Simulation summary

When the rhombohedral ordered ZnS<sub>0.6</sub>Se<sub>0.4</sub>(11-20) surface (#160) (5.8 Å slab) is calculated with DFT (r2SCAN) (remark: doubtful: it includes the strain energy of another functional's geometry), the surface energy γ is 0.49 J/m2. We ran DFT (PBEsol) on orthorhombic ZnBi<sub>2</sub>O<sub>6</sub> (#31) and found that its mean atomic volume is 13.4 Å3/atom.